* Sc3Rh4Zn [R-3m], (10-10) slab, thickness t = 6.4 Å: r2SCAN+SOC electronic DOS in a window of about ±0.2 eV centered on the Fermi energy 0.444 states/eV per atom
* Rb2MnSe2 [Ibam], Na-for-Rb substitution (Na_Rb), sublattice concentration 1/12: MACE-MPA-0 (machine-learned potential) (remark: not the ground state) energy of substitution 0.48 eV
* Ru2RhAl3 [P4/mmm], neutral Al vacancy defect (Vac_Al) (next to 8 Ru), 24-atom cell, μi = μi(pure element): DFT (PBEsol) defect formation energy 4.75 eV
* ordered CdS0.75Te0.25 [Cm], Cl-for-Te substitution (Cl_Te), sublattice concentration 1/4: DFT (PBEsol) energy of substitution -0.25 eV
* Co2AsTe2 [P63/mmc]: r2SCAN+D3(BJ) a-axis lattice constant 3.657 Å, lattice constant c 16.18 Å, density 7.938 g/cm3, mean nearest-neighbor separation 2.459 Å, mean interlayer distance 8.089 Å
* Ru3Rh3Co2 [R-3m]: DFT (PBEsol) electronic DOS in a window of about ±0.2 eV centered on the Fermi energy 1.294 states/eV per atom, spin polarization near EF -6.76 %, GH 164.6 GPa, aggregate Young's modulus Y (VRH) 414.1 GPa, C11 550.3 GPa, C12 181.2 GPa
* SrSnS2 [Pmn21], (010) surface, 11.8 Å film: r2SCAN meta-GGA surface energy 0.40 J m⁻²
* rock-salt TaC [Fm-3m], Bi substituting for Ta, 1 in 27: r2SCAN+SOC electronic DOS in a window of about ±0.4 eV centered on the Fermi energy 0.259 states/eV per atom